Simulation summary

| Crystal | Case | Functional | Enthalpy of mixing from the two-dimensional end members Pb3SnI8 and Pb3GeI8 of the same structure type [meV per atom] |
|---|---|---|---|
| Pb6SnGeI16 | sheet | PBEsol | -0.231 |